{"compound": "amorphous SiO2 with 4.1×10¹⁴ OH/cm²", "system": "reaction O-[C3H9Si]* + Ir(MeCp)(chd) → O-Ir(chd)* + [C3H9Si]MeCp (Ir(MeCp)(chd) = (1,3-cyclohexadiene)(methylcyclopentadienyl)iridium) at a full inhibitor layer of (dimethylamino)trimethylsilane (bound by SiMe3(NMe2) + H* → SiC3H9* + C2H7N; 2.8 per nm²), less one molecule per cell,, in-plane cell area 1.45 nm², pressure of the gas 10 Pa", "method": "transition-state theory on HSE06-D3(BJ)//r²SCAN+rVV10", "remark": "not checked against measurements; from a constrained structure, not a true saddle; one patch of a glass that a learned potential made; the final products' energy is unknown; the slab has a lower form; with estimated vibrations", "log10(r_net / s⁻¹) per site at 150 °C, competing reactions neglected": -36.2, "log10(r_net / s⁻¹) per site at 250 °C, competing reactions neglected": -29.6, "log10(r_net / s⁻¹) per site at 350 °C, competing reactions neglected": -25.1}
{"compound": "pristine W(110)", "system": "reaction MoO2Br2 → MoO2Br* + Br* at a full inhibitor layer of bis(dimethylamino)dimethylsilane (bound by SiMe2(NMe2)2 → SiC4H12N* + C2H6N*; 1.3 per nm²), in-plane cell area 1.48 nm², pressure of the gas 10 Pa", "method": "transition-state theory on optB88-vdW//r²SCAN+rVV10", "remark": "not checked against measurements; a lower path may exist; from a constrained structure, not a true saddle; other bonds change too; the inhibitors move aside, over an unknown barrier; the top may be a constrained point on the way into the layer; with estimated vibrations", "log10(r_net / s⁻¹) per site at 250 °C, competing reactions neglected": 2.8, "log10(r_net / s⁻¹) per site at 400 °C, competing reactions neglected": 2.0, "log10(r_net / s⁻¹) per site at 550 °C, competing reactions neglected": 1.5}
{"compound": "hydroxylated m-HfO2(-111) (2.3 terminal OH/nm², 2.3 bridging OH/nm²)", "system": "reaction MoCl5 → MoCl4* + Cl*, in-plane cell area 1.31 nm², pressure of the gas 10 Pa", "method": "transition-state theory on r²SCAN+rVV10", "remark": "this method missed its lab check on sticking probabilities; a higher saddle may lie on the way; an unconfirmed saddle; from a constrained structure, not a true saddle; includes a rearrangement of the surface; other bonds change too; the product can fall back, so it assumes a further step that takes 1 s; the saddle covers only part of the step; the saddle may be that of another motion", "log10(r_net / s⁻¹) per site at 150 °C, competing reactions neglected": 4.2, "log10(r_net / s⁻¹) per site at 250 °C, competing reactions neglected": 4.1, "log10(r_net / s⁻¹) per site at 350 °C, competing reactions neglected": 3.8, "log10(r_net / s⁻¹) per site at 450 °C, competing reactions neglected": 3.3}
{"compound": "pristine Cu(111)", "system": "reaction Ru(EtCp)(dmpd) → C14H19Ru* + H* (by C-H scission; Ru(EtCp)(dmpd) = (2,4-dimethylpentadienyl)(ethylcyclopentadienyl)ruthenium) at a full inhibitor layer of butanethiol (bound by BuSH → C4H9S* + ½ H2; 6.1 per nm²), less one molecule per cell,, in-plane cell area 1.48 nm², pressure of the gas 10 Pa", "method": "transition-state theory on optB88-vdW//r²SCAN+rVV10", "remark": "not checked against measurements; a product has no bond to the surface, and might desorb; an unconfirmed saddle; with estimated vibrations", "log10(r_net / s⁻¹) per site at 150 °C, competing reactions neglected": -28.1, "log10(r_net / s⁻¹) per site at 250 °C, competing reactions neglected": -22.9, "log10(r_net / s⁻¹) per site at 350 °C, competing reactions neglected": -19.4}
{"compound": "bare Ru(0001)", "system": "reaction Ru(EtCp)2 → C14H17Ru* + H* (by C-H scission; Ru(EtCp)2 = bis(ethylcyclopentadienyl)ruthenium) at a full inhibitor layer of 1-octanethiol (bound by OctSH → C8H17S* + ½ H2; 5.7 per nm²), 1.57 nm² cell, gas at 10 Pa", "method": "transition-state theory on rev-vdW-DF2//r²SCAN+rVV10", "remark": "not checked against measurements; from a constrained structure, not a true saddle; the final products' energy is unknown; the inhibitors move aside, over an unknown barrier; with estimated vibrations", "log10(r_net / s⁻¹) per site at 150 °C, competing reactions neglected": -100.3, "log10(r_net / s⁻¹) per site at 250 °C, competing reactions neglected": -81.4, "log10(r_net / s⁻¹) per site at 350 °C, competing reactions neglected": -68.6}
{"compound": "amorphous Al2O3 with 7.2×10¹⁴ OH/cm²", "system": "reaction Ru(dmpd)2 → Ru(dmpd)* + dmpd* (Ru(dmpd)2 = bis(2,4-dimethylpentadienyl)ruthenium), in-plane cell area 2.22 nm², pressure of the gas 10 Pa", "method": "transition-state theory on optB88-vdW//r²SCAN+rVV10", "remark": "r2SCAN+rVV10 missed its lab check on sticking probabilities; a higher saddle may lie on the way; an approximate top, which may be no true saddle; one patch of a glass that a learned potential made; other bonds change too; the product can fall back, so it assumes a further step that takes 1 s; the slab has a lower form; with estimated vibrations", "log10(r_net / s⁻¹) per site at 150 °C, competing reactions neglected": -28.5, "log10(r_net / s⁻¹) per site at 250 °C, competing reactions neglected": -25.4, "log10(r_net / s⁻¹) per site at 350 °C, competing reactions neglected": -23.7, "log10(r_net / s⁻¹) per site at 450 °C, competing reactions neglected": -22.5}
{"compound": "O-terminated TiN(111) with 1 ML O on the sites of the next N layer and H on 1/3 of the O atoms", "system": "reaction C5H13O2Si* + H2 → C5H14O2Si + H* at a full inhibitor layer of trimethoxy(propyl)silane (bound by Si(nPr)(OMe)3 + H* → SiC5H13O2* + CH4O; 1.8 per nm²), in-plane cell area 1.62 nm², pressure of the gas 10 Pa", "method": "transition-state theory on r²SCAN+rVV10", "remark": "this method missed its lab check on layers' densities and losses; a lower path may exist; with estimated vibrations", "log10(r_net / s⁻¹) per site at 150 °C, competing reactions neglected": -31.7, "log10(r_net / s⁻¹) per site at 250 °C, competing reactions neglected": -25.1, "log10(r_net / s⁻¹) per site at 350 °C, competing reactions neglected": -20.7, "log10(r_net / s⁻¹) per site at 450 °C, competing reactions neglected": -17.5}
{"compound": "Mo(110) with a (2×1) array of threefold-coordinated O adatoms at a coverage of 0.5 ML", "system": "reaction MoO2Cl2 → MoO2Cl* + Cl* at a full inhibitor layer of aniline (bound by aniline → C6H6N* + ½ H2; 3.9 per nm²), in-plane cell area 1.82 nm², pressure of the gas 10 Pa", "method": "transition-state theory on r²SCAN+rVV10", "remark": "not checked against measurements; from a constrained structure, not a true saddle; the inhibitors move aside, over an unknown barrier; the product can fall back, so it assumes a further step that takes 1 s; the top may be a constrained point on the way into the layer; with estimated vibrations", "log10(r_net / s⁻¹) per site at 250 °C, competing reactions neglected": -15.4, "log10(r_net / s⁻¹) per site at 400 °C, competing reactions neglected": -15.3, "log10(r_net / s⁻¹) per site at 550 °C, competing reactions neglected": -15.1}
{"compound": "amorphous Si2N2O slab bearing NH2 (1.7 nm⁻²), OH (3.4 nm⁻²) and NH (3.4 nm⁻²)", "system": "reaction N-H* + Ru(EtCp)2 → N-Ru(EtCp)* + EtCpH (Ru(EtCp)2 = bis(ethylcyclopentadienyl)ruthenium) at a full inhibitor layer of (dimethylamino)trimethylsilane (bound by SiMe3(NMe2) + H* → SiC3H9* + C2H7N; 2.5 per nm²), in-plane cell area 1.18 nm², pressure of the gas 10 Pa", "method": "transition-state theory on HSE06-D3(BJ)//r²SCAN+rVV10", "remark": "not checked against measurements; a higher saddle may lie on the way; from a constrained structure, not a true saddle; its edge-sharing tetrahedra may be unusually reactive; one patch of a glass that a learned potential made; the slab has a lower form; with estimated vibrations", "log10(r_net / s⁻¹) per site at 150 °C, competing reactions neglected": -36.8, "log10(r_net / s⁻¹) per site at 250 °C, competing reactions neglected": -30.0, "log10(r_net / s⁻¹) per site at 350 °C, competing reactions neglected": -25.4}